- HfZrO4 (Pmn21): r2SCAN avg. distance from Zr to its 9 NNs 2.271 Å